Simulation summary

When W2GaC in R-3m is calculated with HSE12s (remark: without LO-TO splitting), the highest-frequency Γ mode without LO–TO splitting is 695 1/cm.

We ran MACE-MPA-0+D3(BJ) (machine-learned potential) on InGa$_{3}$Al$_{4}$As$_{8}$ in #160 (remark: without LO-TO splitting) and found that its highest-frequency Γ mode without LO–TO splitting is 358 1/cm.

We ran GGA-PBEsol on ordered Sn$_{0.5}$Si$_{2.5}$N$_{4}$ in #82 (remark: without LO-TO splitting) and found that its highest-frequency Γ mode without LO–TO splitting is 977 1/cm.

When strontium orthosilicate in #139 is calculated with GGA-PBEsol (remark: without LO-TO splitting), the highest-frequency Γ mode without LO–TO splitting is 611 1/cm.

When Li3ScBi2 in P-3m1 is calculated with SevenNet-0 (machine-learned potential) (remark: without LO-TO splitting), the highest-frequency Γ mode without LO–TO splitting is 315 1/cm.

We ran MACE-MPA-0+D3(BJ) (machine-learned potential) on C$_{7}$H$_{10}$O$_{5}$ in #1 (remark: without LO-TO splitting) and found that its highest-frequency Γ mode without LO–TO splitting is 3310 1/cm.

When Sr$_{2}$UCdO$_{6}$ in #225 is calculated with GGA-PBEsol (remark: without LO-TO splitting), the highest-frequency Γ mode without LO–TO splitting is 792 1/cm.

We ran HSE on ReFeRhGe in #216 (remark: doubtful; without LO-TO splitting) and found that its highest-frequency Γ mode without LO–TO splitting is 200 1/cm.

We ran MEAM (force field) on Mn$_{3}$Fe$_{2}$Ni$_{2}$ in #44 (remark: without LO-TO splitting) and found that its highest-frequency Γ mode without LO–TO splitting is 248 1/cm.

When NaIn3P2Te2 in P-4m2 is calculated with N12 (remark: without LO-TO splitting), the highest-frequency Γ mode without LO–TO splitting is 311 1/cm.

When NaCaClBr$_{2}$ in #63 is calculated with PET-MAD-S 1.6 (machine-learned potential) (remark: without LO-TO splitting), the highest-frequency Γ mode without LO–TO splitting is 242 1/cm.

When NbZrSe$_{2}$Te$_{2}$ in #12 is calculated with r2SCAN+D3(BJ) (remark: without LO-TO splitting), the highest-frequency Γ mode without LO–TO splitting is 259 1/cm.